HSE06 on r2SCAN+rVV10 geometries predicts that the P21/c monoclinic phase of Hf0.5Zr0.5O2 with Ti dopants occupying 12.5% of cation sites (stress-free, one quasi-random Hf14Zr14Ti4O64 cell) (remark: not checked against measurements) has an energy relative to the polar Pca21 phase of -69.3 meV per formula unit.

HSE06 on r2SCAN+rVV10 geometries predicts that tetragonal (P42/nmc) HfO2 with Er on 18.8% of the cation sites and compensating vacancies on 4.69% of the O sites (stress-free, one quasi-random Hf26Er6O61 cell) (remark: the same calculation in r2SCAN+rVV10 missed its lab check; the polar phase is strongly distorted; the tetragonal cell is distorted, and is tetragonal only on average; nearer to cubic than to tetragonal) has an energy relative to the polar Pca21 phase of -47.1 meV per formula unit.

LDA gives charge-compensated Fe-doped HfO2, space group Pbcn (No. 60), 6.25% cation-site doping, 1.56% of O sites vacant (stress-free, one quasi-random Hf30Fe2O63 cell) (remark: not checked against measurements) an energy relative to the polar Pca21 phase of 117.5 meV per formula unit.

r2SCAN+rVV10 predicts that non-polar orthorhombic (Pbcn) Hf0.75Zr0.25O2 with uncompensated vacancies on 3.12% of the O sites (stress-free, one quasi-random Hf24Zr8O62 cell) (remark: not checked against measurements) has an energy relative to the polar Pca21 phase of 104.5 meV per formula unit.

LDA predicts that the P21/c monoclinic phase of HfO2 with Yb dopants at 12.5% of cation sites and charge-neutralizing O vacancies at 3.12% of sites (stress-free, one quasi-random Hf28Yb4O62 cell) (remark: not checked against measurements) has an energy relative to the polar Pca21 phase of -26.6 meV per formula unit.

PBEsol predicts that (Al,Ti):HfO2, tetragonal P42/nmc, 6.25% Al plus 3.12% Ti cation-site substitution with compensating vacancies on 1.56% of O sites (stress-free, one quasi-random Hf29Al2TiO63 cell) (remark: the same calculation in r2SCAN+rVV10 missed its lab check; the tetragonal cell is distorted, and is tetragonal only on average) has an energy relative to the polar Pca21 phase of -0.2 meV per formula unit.

r2SCAN+rVV10 predicts that nonpolar orthorhombic Pbcn HfO2 co-doped with 12.5% La on the cation sublattice and 6.25% F on the anion sublattice (stress-free, one quasi-random Hf28La4O60F4 cell) (remark: not checked against measurements) has an energy relative to the polar Pca21 phase of 39.1 meV per formula unit.

r2SCAN predicts that (Gd,Ti):Hf0.5Zr0.5O2, tetragonal P42/nmc, 6.25% Gd plus 3.12% Ti cation-site substitution with compensating vacancies on 1.56% of O sites (stress-free, one quasi-random Zr15Hf14Gd2TiO63 cell) (remark: the same calculation in r2SCAN+rVV10 missed its lab check) has an energy relative to the polar Pca21 phase of 10.1 meV per formula unit.

PBEsol predicts that non-polar orthorhombic (Pbcn) HfO2 with La on 6.25% of the cation sites and compensating vacancies on 1.56% of the O sites, with the dopants filling adjacent cation planes in turn, normal to the polar phase's c axis (stress-free, Hf30La2O63 cell) (remark: not checked against measurements) has an energy relative to the polar Pca21 phase of 59.4 meV per formula unit.

r2SCAN+rVV10 gives tetragonal (P42/nmc) HfO2 with Ti on 18.8% of the cation sites (stress-free, one quasi-random Hf26Ti6O64 cell) (remark: this method missed its lab check; the tetragonal cell is distorted, and is tetragonal only on average) an energy relative to the polar Pca21 phase of 29.0 meV per formula unit.

r2SCAN+rVV10 predicts that Gd,Ta co-doped antipolar orthorhombic Pbca HfO2 with 3.12% Gd and 3.12% Ta on the cation sites (stress-free, one quasi-random Hf30GdTaO64 cell) (remark: not checked against measurements) has an energy relative to the polar Pca21 phase of -20.1 meV per formula unit.

LDA predicts that P42/nmc tetragonal HfO2:N (6.25% of anion sites) with charge-compensating V_O (3.12% of O sites) (stress-free, Hf32O58N4 cell) (remark: the same calculation in r2SCAN+rVV10 missed its lab check; the tetragonal cell is distorted, and is tetragonal only on average) has an energy relative to the polar Pca21 phase of 9.1 meV per formula unit.